We ran r2SCAN on the (11-23) surface of Ca2RuZn3 intermetallic [R-3m, no. 166] and found that its surface energy σ is 1.01 J/m^2.
We ran r2SCAN on the (110) surface of Th2Ir6B [Fm-3m] and found that its surface energy σ is 2.14 J/m^2.
We ran r2SCAN on the (112) surface of niobium copper silicide Nb4CuSi [P4/mcc, no. 124] and found that its surface energy σ is 2.37 J/m^2.
When the (201) surface of scandium indium sulfide ScInS3 [C2/m, no. 12] is calculated with r2SCAN+rVV10 (remark: perhaps lowered by a distortion), the surface energy σ is 0.62 J/m^2.